formula  space group  case  functional  remark  result
CSZr2 MAX phase  -  neutral V_Zr, 32-atom cell  r2SCAN meta-GGA  -  DOS within ~0.4 eV of EF 0.240 states/eV per atom
ordered IrPdGe0.75Si1.25  Pm  -  DFT (PBEsol)  -  DOS within ~0.4 eV of EF 0.259 states/eV per atom
ordered Hf0.25Zr0.5Ti0.25Si  Pm  W_Zr (site 1 of 2), 1 in 8  r²SCAN+SOC  -  DOS within ~0.4 eV of EF 0.338 states/eV per atom
ordered Al1.5In0.5SbBi  Fmm2  -  PBE+D3(BJ)  -  DOS within ~0.4 eV of EF 0.243 states/eV per atom
SnGe  F-43m  P substituting for Ge, 25% P  DFT (PBE)  doubtful  DOS within ~0.4 eV of EF 0.288 states/eV per atom
silver indium telluride (AgInTe2)  R-3m  Zn_In, 1 in 7  DFT-LDA  -  DOS within ~0.4 eV of EF 0.497 states/eV per atom
HfPtSe3Te  P3m1  under -1% of biaxial strain in the (0001) plane  optB88-vdW  -  DOS within ~0.4 eV of EF 0.221 states/eV per atom
thiospinel Co3S4  -  -  DFT-LDA  -  DOS within ~0.4 eV of EF 0.558 states/eV per atom
Cu  Fm-3m  neutral Cu vacancy, 27-atom cell  PBE+D3(BJ)  -  DOS within ~0.4 eV of EF 0.285 states/eV per atom
hafnium telluride (HfTe2)  C2/m  -  PBE+D3(BJ)  -  DOS within ~0.4 eV of EF 0.285 states/eV per atom; unscreened plasma energy averaged over polarisation directions 2.833 eV; ρ × λ (directional average) 33.47 10⁻¹⁶ Ω m²
C2SiTa  P3m1  Ga_Si (site 2 of 3), 1 in 12  r2SCAN meta-GGA  -  DOS within ~0.4 eV of EF 0.207 states/eV per atom
ordered WSe0.75Te1.25  Pm  Sb_Te (site 4 of 5), 20% Sb  rev-vdW-DF2  -  DOS within ~0.4 eV of EF 0.379 states/eV per atom
A15 V3Ir  Pm-3n  -  DFT (PBEsol)  -  DOS within ~0.4 eV of EF 0.831 states/eV per atom
hafnium zirconium nitride (HfZr5N6)  P-6m2  C_N (site 1 of 3), 16.7% C  DFT (PBEsol)  -  DOS within ~0.4 eV of EF 0.261 states/eV per atom
GaVTe4  P2/m  neutral V vacancy, 24-atom cell  PBE+D3(BJ)  -  DOS within ~0.4 eV of EF 0.674 states/eV per atom; spin polarization around the Fermi energy 0.71 %; total magnetization of the cell 0.801 μB; maximum atom-resolved spin moment 1.302 μB
L12 Ni3Pt  Pm-3m  neutral V_Ni, 32-atom cell  DFT (PBE)  -  DOS within ~0.4 eV of EF 1.522 states/eV per atom; spin polarization around the Fermi energy -54.06 %; total magnetization of the cell 18.89 μB; maximum atom-resolved spin moment 0.862 μB
ZrTiSi4  Amm2  Al substituting for Si (site 4 of 4), 1 in 20  DFT-LDA  doubtful: the average over energy may be far from the value at the Fermi level itself, and can even change the other way  DOS within ~0.4 eV of EF 0.266 states/eV per atom
hafnium zirconium niobium nitride (HfZr4Nb2N7)  C2/m  -  DFT (PBE)  -  DOS within ~0.4 eV of EF 0.340 states/eV per atom
α-CW  -  -  DFT (PBEsol)  -  DOS within ~0.4 eV of EF 0.154 states/eV per atom
In4NP3  P-43m  neutral V_N, 32-atom cell  DFT (PBEsol)  -  DOS within ~0.4 eV of EF 0.123 states/eV per atom
MoNbS2Se2  P3m1  neutral Mo_Nb, 24-atom cell  GFN1-xTB (tight binding)  -  DOS within ~0.4 eV of EF 0.407 states/eV per atom
tantalum molybdenum sulfide (TaMoS4)  P-3m1  neutral V_S (site 2 of 4), 36-atom cell  DFT-LDA  doubtful  DOS within ~0.4 eV of EF 0.296 states/eV per atom
lutetium iron gallium oxide (LuFeGaO4)  Cm  -  DFT (PBE)  doubtful  DOS within ~0.4 eV of EF 0.428 states/eV per atom; spin polarization around the Fermi energy -96.05 %
Ge3Si5Sn6  P1  Mg_Sn (site 5 of 6), 1 in 12  DFT-LDA  -  DOS within ~0.4 eV of EF 0.156 states/eV per atom